Simulation summary

DFT-r2SCAN predicts that a Mn1 Pt5(1 3 1) slab (#65) has a ΔE_ads(CO) at the r²SCAN level of -1.86 eV, an E_ads(C) from r2SCAN of 2.65 eV and a ΔE(C*) − ΔE(CO*) computed with r2SCAN of 4.50 eV.